| formula | space group | functional | G-modulus [GPa] | Young's modulus [GPa] | Poisson's ratio | mass density [g/cm³] | incompressibility K [GPa] | universal elastic anisotropy index |
|---|---|---|---|---|---|---|---|---|
| YAlGe2 | I4/mmm | r²SCAN | 45.4 | 111 | 0.22 | 5.36 | 64.6 | 0.35 |
| SrMg6Sn2 | #123 | r²SCAN | 25.2 | 62.6 | 0.24 | 3.37 | 40.7 | 0.12 |
| BaCu(PO4)Cl | #19 | r²SCAN | 33.2 | 84.5 | 0.27 | 4.40 | 61.6 | 0.31 |
| ScMo2Al4 | I4/mmm | r²SCAN | 94.9 | 234 | 0.23 | 4.96 | 146 | 0.27 |